First-principles data

With scalar-relativistic r2SCAN, we obtain for an isolated neutral Os–Os atom pair (lowest-energy spin-unrestricted solution found) a net number of unpaired electrons at 0.45 Å of 2, a net number of unpaired electrons at 0.5 Å of 2, a net number of unpaired electrons at 0.6 Å of 2, a net number of unpaired electrons at 0.7 Å of 6, a net number of unpaired electrons at 0.8 Å of 6 and a net number of unpaired electrons at 0.9 Å of 6.
Calculations on a free pair of neutral lanthanum and bismuth atoms (lowest-energy spin-unrestricted solution found) with scalar-relativistic r2SCAN yield a net number of unpaired electrons at 1.6 Å of 2, a net number of unpaired electrons at 1.8 Å of 2, a net number of unpaired electrons at 2 Å of 2, a net number of unpaired electrons at 2.2 Å of 2, a net number of unpaired electrons at 2.4 Å of 0.00 and a net number of unpaired electrons at 2.6 Å of 0.00.
With scalar-relativistic r2SCAN, we obtain for a free pair of neutral helium and vanadium atoms (lowest-energy spin-unrestricted solution found) a net number of unpaired electrons at 0.25 Å of 1, a net number of unpaired electrons at 0.3 Å of 1, a net number of unpaired electrons at 0.35 Å of 1, a net number of unpaired electrons at 0.4 Å of 1, a net number of unpaired electrons at 0.45 Å of 1 and a net number of unpaired electrons at 0.6 Å of 3.
Calculations on a free pair of neutral sodium and iron atoms (lowest-energy spin-unrestricted solution found) with scalar-relativistic r2SCAN yield a net number of unpaired electrons at 0.15 Å of 1, a net number of unpaired electrons at 0.2 Å of 1, a net number of unpaired electrons at 0.25 Å of 1, a net number of unpaired electrons at 0.3 Å of 1, a net number of unpaired electrons at 0.35 Å of 1 and a net number of unpaired electrons at 0.4 Å of 1.
Calculations on a free pair of neutral carbon and xenon atoms (lowest-energy spin-unrestricted solution found) with scalar-relativistic r2SCAN yield a net number of unpaired electrons at 1 Å of 2, a net number of unpaired electrons at 1.1 Å of 2, a net number of unpaired electrons at 1.2 Å of 2, a net number of unpaired electrons at 1.3 Å of 2, a net number of unpaired electrons at 1.4 Å of 2 and a net number of unpaired electrons at 1.5 Å of 2.
With scalar-relativistic MP2, we obtain for a free pair of neutral krypton and niobium atoms (lowest-energy spin-unrestricted solution found) (remark: unlike r2SCAN's) a net number of unpaired electrons at 0.6 Å of 1, a net number of unpaired electrons at 0.7 Å of 1, a net number of unpaired electrons at 1 Å of 1 and a net number of unpaired electrons at 1.6 Å of 3.
With scalar-relativistic r2SCAN, we obtain for a free pair of neutral magnesium and technetium atoms (lowest-energy spin-unrestricted solution found) a net number of unpaired electrons at 1.3 Å of 1, a net number of unpaired electrons at 1.4 Å of 3, a net number of unpaired electrons at 1.5 Å of 3, a net number of unpaired electrons at 1.6 Å of 3, a net number of unpaired electrons at 1.8 Å of 3 and a net number of unpaired electrons at 2.4 Å of 5.
With scalar-relativistic LDA, we obtain for a free pair of neutral silicon and cesium atoms (lowest-energy spin-unrestricted solution found) (remark: unlike r2SCAN's) a net number of unpaired electrons at 1.1 Å of 1 and a net number of unpaired electrons at 2.4 Å of 1.
With scalar-relativistic r2SCAN, we obtain for a free pair of neutral argon and mercury atoms (lowest-energy spin-unrestricted solution found) a net number of unpaired electrons at 0.7 Å of 0.00, a net number of unpaired electrons at 0.8 Å of 0.00, a net number of unpaired electrons at 0.9 Å of 0.00, a net number of unpaired electrons at 1 Å of 0.00, a net number of unpaired electrons at 1.1 Å of 0.00 and a net number of unpaired electrons at 1.2 Å of 0.00.
Calculations on an isolated pair of neutral Al and Ta atoms (lowest electronic state found, spin-unrestricted) with scalar-relativistic LDA (remark: unlike r2SCAN's) yield a net number of unpaired electrons at 1.6 Å of 0.00, a net number of unpaired electrons at 1.8 Å of 0.00, a net number of unpaired electrons at 2 Å of 0.00, a net number of unpaired electrons at 2.2 Å of 4 and a net number of unpaired electrons at 2.4 Å of 4.
Calculations on a free pair of neutral carbon and selenium atoms (lowest-energy spin-unrestricted solution found) with scalar-relativistic r2SCAN yield a net number of unpaired electrons at 0.125 Å of 2, a net number of unpaired electrons at 0.15 Å of 2, a net number of unpaired electrons at 0.2 Å of 2, a net number of unpaired electrons at 0.25 Å of 2, a net number of unpaired electrons at 0.3 Å of 2 and a net number of unpaired electrons at 0.35 Å of 2.
Calculations on a free pair of neutral silver and cesium atoms (lowest-energy spin-unrestricted solution found) with scalar-relativistic r2SCAN yield a net number of unpaired electrons at 0.35 Å of 0.00, a net number of unpaired electrons at 0.4 Å of 0.00, a net number of unpaired electrons at 0.45 Å of 0.00, a net number of unpaired electrons at 0.5 Å of 0.00, a net number of unpaired electrons at 0.7 Å of 4 and a net number of unpaired electrons at 0.8 Å of 2.
Calculations on a free pair of neutral rubidium and platinum atoms (lowest-energy spin-unrestricted solution found) with scalar-relativistic r2SCAN yield a net number of unpaired electrons at 0.35 Å of 5, a net number of unpaired electrons at 0.4 Å of 3, a net number of unpaired electrons at 0.45 Å of 1, a net number of unpaired electrons at 0.5 Å of 1, a net number of unpaired electrons at 0.6 Å of 1 and a net number of unpaired electrons at 0.7 Å of 1.
Calculations on a free pair of neutral selenium and mercury atoms (lowest-energy spin-unrestricted solution found) with scalar-relativistic r2SCAN yield a net number of unpaired electrons at 1.1 Å of 0.00, a net number of unpaired electrons at 1.2 Å of 0.00, a net number of unpaired electrons at 1.3 Å of 0.00, a net number of unpaired electrons at 1.4 Å of 0.00, a net number of unpaired electrons at 1.5 Å of 0.00 and a net number of unpaired electrons at 1.6 Å of 0.00.
Calculations on an isolated pair of neutral Kr and La atoms (lowest electronic state found, spin-unrestricted) with scalar-relativistic MP2 (remark: unlike r2SCAN's) yield a net number of unpaired electrons at 1.2 Å of 1, a net number of unpaired electrons at 1.6 Å of 1, a net number of unpaired electrons at 3 Å of 1, a net number of unpaired electrons at 3.25 Å of 1 and a net number of unpaired electrons at 3.5 Å of 1.
Calculations on a free pair of neutral carbon and nickel atoms (lowest-energy spin-unrestricted solution found) with scalar-relativistic r2SCAN (remark: spin-contaminated, so the true ground state's may differ) yield a net number of unpaired electrons at 0.5 Å of 2.